Simulation summary

formula; symmetry; case; theory; remark; result
bare tetragonal SrTiO3(001), TiO2-ended; -; ordered monolayer of the thiol C6H6S (R-SH → RS* + H*, R = phenyl, H* on a surface anion), 3.3 molecules per nm², 1 per cell; r2SCAN+rVV10 on rev-vdW-DF2 geometries; "this kind of calculation missed its lab check; such changes were mostly too negative"; change in work function after coating, taken as the vacuum-level step with band bending neglected 0.13 eV
N on O's site near the interface of amorphous HfO2 on amorphous InGaZn4O7; -; 4.0 Å into the amorphous InGaZn4O7 from interface 2, at a site bonded to 1 Ga + 2 Zn, Fermi level at the VBM of amorphous InGaZn4O7, against N2 molecules and O2 molecules; r2SCAN; "one site in one model; includes a wider rearrangement of the stack; not converged with the cell's size; not checked against measurements"; E^f (q = +4) 1.55 eV
4H-silicon carbide; P63mc; defect pair of Cl on the C site and Ti on the Si site (ClC–TiSi), 4H polytype, charge +2, spin 1/2, on the quasi-cubic site of C and the quasi-cubic site of Si, about Cs symmetry, nucleus: Si with 4 C at 1.85 to 1.94 Å, 2.67 Å from the atom with the most spin, mean of 2 alike; PBEsol on HSE06 geometries; -; Voronoi atomic spin population ρ 0.023 electrons
the reaction Hf(CH3O)(MeCp)2(CH3)* + H* → Hf(CH3O)(MeCp)(CH3)* + MeCpH* on Hf/N-terminated HfN(100); -; MeCpH: 1-methylcyclopentadiene; RPBE//rev-vdW-DF2; this method puts whole depositions too far uphill; reaction energy at infinite separation of the adsorbed species -0.29 eV
gaseous Nb(NMe2); -; name: (dimethylamido)niobium; G0W0@ωB97X-D3(BJ)//ωB97X-D3(BJ); not checked against measurements; "EB of occupied level 1 (numbered from the HOMO, degenerate levels grouped) 6.5 eV; EB of occupied level 2 (numbered from the HOMO, degenerate levels grouped) 6.5 eV; EB of occupied level 3 (numbered from the HOMO, degenerate levels grouped) 8.6 eV; EB of occupied level 4 (numbered from the HOMO, degenerate levels grouped) 11.3 eV; EB of occupied level 5 (numbered from the HOMO, degenerate levels grouped) 13.0 eV; EB of occupied level 6 (numbered from the HOMO, degenerate levels grouped) 13.8 eV"
layered hexagonal (held flat) Al0.75Sc0.25N with Mg on 2.08% of the cation sites and Zr on 2.08% of the cation sites; -; stress-free, one quasi-random Al34Sc12ZrMgN48 cell; PBEsol; not checked against measurements; "lattice constant a 3.414 angstrom; lattice constant c 4.268 angstrom"
As substituting for In near the interface of HfO2 with In-terminated InAs(001); -; 6.7 Å into the InAs from interface 2, the lower cation-terminated (001) face of InAs against HfO2, at a site bonded to 4 As, Fermi level at the VBM of InAs, against grey As and tetragonal In; HSE06; "one site in one model; a hybrid's energy for a metal is a doubtful reference; not checked against measurements"; "E^f (q = +2) 1.24 eV; E^f (q = +1) 1.55 eV; E^f (q = 0) 2.12 eV"
NbAs; I41md; free-standing 2.95 nm thick (001) film, 20 atomic layers, unlike faces with the top one Nb-terminated, with 8.3 F atoms/nm² adsorbed in an ordered layer on the top face; PBEsol on rescaled r2SCAN geometries; -; density of states at the Fermi energy per conductor atom 0.270 states/(eV atom)
corundum (aluminum oxide); -; defect pair of C on the Al site and Y on the Al site (CAl–YAl), charge +2, spin 1/2, about C1 symmetry, nucleus: C with 3 O at 1.29 to 1.30 Å, part of the defect, 2.99 Å from the atom with the most spin; r2SCAN on HSE06 geometries; in a test radical the isotropic part was over 25% off the all-electron value; "carbon-13 contact hyperfine coupling -0.03 MHz; anisotropic ¹³C HFC A_aniso (A∥ = A_iso + 2A_aniso) 0.54 MHz"
otherwise hydrogen-covered silicon (001)-(2×1) surface; -; reaction SiCl4(g) → SiCl3* + Cl* (dissociative adsorption) at neighbouring atoms of two dimers in one row (bare Si and bare Si), slab model with a 2.36 nm² lateral cell; transition-state theory on HSE06-D3(BJ)//r2SCAN+rVV10; r2SCAN+rVV10 missed its lab check on barriers; "log10[k(800 °C)/s⁻¹], starting from the adsorbed state 10.2; log10[k(1000 °C)/s⁻¹], starting from the adsorbed state 10.6"
amorphous Ga-Zn-O with Ga:Zn = 1:1; -; "Ga atom (bonded to 5 O; 2.45 Å from the defect) at an O vacancy holding two H (charge +2; as one H on metal and a hydroxyl; the missing O was bonded to 2 Ga and 1 Zn; nearest metals Ga at 1.7 Å, Ga at 1.9 Å, Zn at 2.3 Å, Zn at 2.7 Å and Ga at 3.4 Å)"; LAK on r2SCAN geometries; "such values missed their lab check; a learned potential made the glass"; ⁷¹Ga quadrupolar coupling constant C_Q -19.6 MHz
Pt; Fm-3m; Ar migration by the interstitial mechanism, at rest Ar takes a site of Pt and pushes that atom out; PBEsol + harmonic transition-state theory on rescaled r2SCAN geometries and vibrations; "not checked against measurements; run without spin, though r2SCAN would give the crystal moments; the small cell strains the interstitial, raising its energy; the small cell strains the saddle, raising its energy; the barrier differs much at the rougher settings that chose the path; most of the impurity would be trapped at vacancies, so a measured diffusivity would be lower; reaching this path from the most stable site may cost more"; "base-10 logarithm of the diffusivity D (m²/s) at 100 °C -13.7; base-10 logarithm of the diffusivity D (m²/s) at 400 °C -10.8; base-10 logarithm of the diffusivity D (m²/s) at 800 °C -9.5; activation energy for diffusion from the Arrhenius slope at 400 °C 0.46 eV; log₁₀[D₀/(m² s⁻¹)] at 400 °C -7.4"
H diffusion along the Cu Σ5(001) twist GB (fcc); -; -; PBEsol; the same calculation in r2SCAN missed its lab check; "ΔE_sub of H relative to the most stable H state there 0.65 eV; energy of the H interstitial relative to the lowest-energy H configuration there 0.00 eV"
amorphous form of In2O3; -; In atom (bonded to 6 O at 2.05 to 2.32 Å), pristine, quenched model 5; r2SCAN with semicore states; "such values missed their lab check, which had only other elements; a learned potential made the glass"; ¹¹⁵In quadrupole coupling C_Q (eQV_zz/h) -157 MHz
hydroxylated monoclinic HfO2 (-111) facet with 2.3 terminal OH and 2.3 μ-OH groups per nm²; -; "O atom (in C6H14O2Ti; bonded to C and Ti, and to Hf of the surface) of the adsorbed product of the step O-H* + O-Ti(OiPr)3* → (O)2Ti(OiPr)2* + iPrOH (earlier: Ti(OiPr)4 binds at O-H and loses OiPr as iPrOH), surface concentration Γ = 0.76 nm⁻²"; r2SCAN on r2SCAN+rVV10 geometries; the product may have lower forms; "net Bader charge of the oxygen atom in the ground state -1.21 e; QTAIM charge of O in the presence of the core hole, including the hole's charge -0.74 e; Bader electrons gained by the adsorbate upon core-hole creation (overestimates the charge transfer) 0.27"
the reaction RuOF4* → RuOF3* + F* on Ru(0001) precovered with 11.8 H per nm²; -; 1.02 nm² cell; harmonic transition-state theory on r2SCAN+rVV10//rev-vdW-DF2; "the same calculation in rev-vdW-DF2 missed its lab check on clean surfaces' barriers; may be too fast, as any rise to the separated fragments isn't counted"; "log10 of the rate constant of the forward reaction in s⁻¹ at 200 °C 12.6; log10 of the rate constant of the forward reaction in s⁻¹ at 300 °C 12.7; log10 of the rate constant of the forward reaction in s⁻¹ at 400 °C 12.7; log10 of the reactive sticking coefficient at 300 °C, neglecting site blocking by the layer 0.0"
a 6-layer stack of MoS2 in AbA BcB CaC BcB AbA BcB stacking; -; sites lettered from the bottom, anions in capitals; r2SCAN+rVV10; not checked against measurements; "valence band maximum at the Γ point with respect to the top-surface vacuum level -5.489 eV; layer-projected weight of the valence band maximum (VBM) on layer 1 from the bottom 3 %; layer-projected weight of the valence band maximum (VBM) on layer 2 from the bottom 21 %; layer-projected weight of the valence band maximum (VBM) on layer 3 from the bottom 40 %; layer-projected weight of the valence band maximum (VBM) on layer 4 from the bottom 27 %; layer-projected weight of the valence band maximum (VBM) on layer 5 from the bottom 8 %"
gallium nitride; P63mc; struck N lattice atom, hexagonal wurtzite lattice, struck atom bound to 4 gallium atoms, cell of 192 atoms at 0 K, a single 20.6 eV recoil in the [0.19 0.81 -1 0.17] direction, 14° from heading straight for a bonded atom, initial line of flight missing the gallium atom 1.9 Å ahead by 0.5 Å; RPBE on r2SCAN geometries; not checked against measurements; stored energy of the relaxed damage 5.99 eV
oxygen vacancy near the a-Y2O3/a-SiO2 interface; -; 2.7 Å from interface 1 in a-Y2O3, coordinated by 4 Y; r2SCAN; "one site in one model; a nearby site is lower; a lower state of another sort isn't counted; the same calculation in HSE06 missed its lab check"; defect effective U parameter centered on charge state 0 0.73 eV
perovskite SrHfO3 supercell of 8 formula units with 1 Hf replaced by In and another 1 by Ta; -; lowest-energy ordering found, zero-stress cell, space group P-1, pseudocubic lattice parameters a ≤ b ≤ c, single domain at 0 K under fixed strain; LDA; the same calculation in r2SCAN+rVV10 missed its lab check; "minimum principal static relative permittivity 25.5; intermediate principal static dielectric constant 29.6; static relative permittivity εr (maximum principal value) 31.4"
ZrSi2; Cmcm; W on Si's site, the lowest of the inequivalent sites, rich limits set by the pure elements or spontaneous vacancies, ignoring other compounds; optB86b-vdW on r2SCAN geometries; not checked against measurements; "solution energy of W under Zr-rich conditions, relative to bulk W 1.41 eV; solution energy of W under Si-rich conditions, relative to bulk W 2.41 eV"
bare AlN(10-10); -; ordered monolayer of the carboxylic acid C13H23F3O2 (R-COOH → RCOO* + H*, R = 12,12,12-trifluorododecyl, H* on a surface anion), 3.24 molecules per nm², 1 per cell; optB88-vdW on rev-vdW-DF2 geometries; not checked against measurements; ΔE_rxn per molecule (vs uncoated surface + gas, negative if favourable) -6.03 eV
amorphous In-Zn-O with In:Zn = 2:1; -; O atom (neighbours Zn at 2.07 Å (which has 4 O), In at 2.14 Å (6 O), In at 2.18 Å (5 O), In at 2.25 Å (5 O)), defect-free, melt-quenched sample 3, broadened by 1 eV, energy scale aligned to the experimental peak of ZnO; r2SCAN with half a core hole; "such values missed their lab check; a learned potential made the glass"; "O K-edge absorption onset at a cross section of 0.25 Mb 531.38 eV; spectral centroid Ec of the oxygen K-edge absorption in the range 528 to 548 eV 538.48 eV; O K-edge XAS peak position (1st of 3 peaks) 533.6 eV; absorption peak position E_peak at the O K edge (peak 2 of 3) 541.1 eV; photon energy at the 3rd of 3 O K-edge absorption maxima 544.1 eV"
amorphous In-Ga oxide (In:Ga = 1:1); -; "Ga atom (bonded to 5 O; 3.59 Å from the defect) at an O vacancy (charge 0; the missing O was bonded to 2 In and 2 Ga; nearest metals Ga at 1.3 Å, In at 1.9 Å, In at 2.2 Å, Ga at 2.6 Å and Ga at 3.6 Å)"; r2SCAN; "such values missed their lab check; a learned potential made the glass"; "⁷¹Ga quadrupolar coupling constant C_Q -20.4 MHz; EFG tensor asymmetry 0.81"